Simulation summary

| Crystal | Symmetry | Case | Theory | Result |
|---|---|---|---|---|
| lanthanum yttrium scandium selenide (LaY2ScSe6) | #146 | - | r2SCAN and r2SCAN+rVV10 | static dielectric constant 17.4 |
| Sr2Zr3O8 | C2/m | holes | r2SCAN+SOC | highest power factor over relaxation time (300 K) 12 ×10¹⁰ W/(m K² s); highest power factor over relaxation time (600 K) 19 ×10¹⁰ W/(m K² s); highest power factor over relaxation time (900 K) 21 ×10¹⁰ W/(m K² s) |